{"formula": "PdInTe", "sg": "F-43m", "xc": "r²SCAN", "colour CIELAB (L*)": 77, "colour CIELAB (a*)": -4, "colour CIELAB (b*)": -1, "colour CIELAB (C*)": 5}
{"formula": "As", "sg": "P-3m1", "xc": "r2SCAN+rVV10", "colour CIELAB (L*)": 66, "colour CIELAB (a*)": 1, "colour CIELAB (b*)": -4, "colour CIELAB (C*)": 4}
{"formula": "cubic ZrVRu2", "sg": "Fm-3m", "xc": "r²SCAN", "colour CIELAB (L*)": 82, "colour CIELAB (a*)": 0.00, "colour CIELAB (b*)": -1, "colour CIELAB (C*)": 1}
{"formula": "tetragonal ordered Fe3Ga0.5Al0.5", "sg": "P4/mmm", "xc": "r²SCAN", "colour CIELAB (L*)": 84, "colour CIELAB (a*)": 2, "colour CIELAB (b*)": 8, "colour CIELAB (C*)": 8}
{"formula": "hexagonal Ca6CuSb2", "sg": "P-62m", "xc": "r2SCAN+rVV10", "colour CIELAB (L*)": 61, "colour CIELAB (a*)": 27, "colour CIELAB (b*)": -1, "colour CIELAB (C*)": 27}
{"formula": "Ba2Pd6ZnGa", "sg": "C2/m", "xc": "r²SCAN", "colour CIELAB (L*)": 77, "colour CIELAB (a*)": -2, "colour CIELAB (b*)": -1, "colour CIELAB (C*)": 2}
{"formula": "orthorhombic Ta4Ge2C", "sg": "Pbam", "xc": "r²SCAN", "colour CIELAB (L*)": 76, "colour CIELAB (a*)": 1, "colour CIELAB (b*)": 2, "colour CIELAB (C*)": 2}
{"formula": "orthorhombic PdRhTe3", "sg": "Cmc21", "xc": "r²SCAN", "colour CIELAB (L*)": 76, "colour CIELAB (a*)": -2, "colour CIELAB (b*)": 0.00, "colour CIELAB (C*)": 2}
{"formula": "tetragonal SrAg3In4", "sg": "P4/mmm", "xc": "r²SCAN", "colour CIELAB (L*)": 87, "colour CIELAB (a*)": 0.00, "colour CIELAB (b*)": 0.00, "colour CIELAB (C*)": 0.00}
{"formula": "monoclinic Ba3Rh2Bi4", "sg": "C2/m", "xc": "r2SCAN+rVV10", "colour CIELAB (L*)": 73, "colour CIELAB (a*)": 2, "colour CIELAB (b*)": 3, "colour CIELAB (C*)": 3}
{"formula": "tetragonal Sr2Ir3PtGe4", "sg": "P-4m2", "xc": "r²SCAN", "colour CIELAB (L*)": 78, "colour CIELAB (a*)": 3, "colour CIELAB (b*)": 4, "colour CIELAB (C*)": 5}
{"formula": "orthorhombic NaTa3N5", "sg": "Cmcm", "xc": "r²SCAN", "colour CIELAB (L*)": 53, "colour CIELAB (a*)": 4, "colour CIELAB (b*)": -13, "colour CIELAB (C*)": 13}
{"formula": "tetragonal RuAgAs", "sg": "P4/nmm", "xc": "r²SCAN", "colour CIELAB (L*)": 80, "colour CIELAB (a*)": -5, "colour CIELAB (b*)": 12, "colour CIELAB (C*)": 13}
{"formula": "Li5ScSn6", "sg": "P2/m", "xc": "r²SCAN", "colour CIELAB (L*)": 86, "colour CIELAB (a*)": 0.00, "colour CIELAB (b*)": 3, "colour CIELAB (C*)": 3}
{"formula": "monoclinic Y2IrSn", "sg": "P21/m", "xc": "r²SCAN", "colour CIELAB (L*)": 74, "colour CIELAB (a*)": 2, "colour CIELAB (b*)": 6, "colour CIELAB (C*)": 7}
{"formula": "rhombohedral HfPd3", "sg": "R-3m", "xc": "r²SCAN", "colour CIELAB (L*)": 79, "colour CIELAB (a*)": -1, "colour CIELAB (b*)": -3, "colour CIELAB (C*)": 3}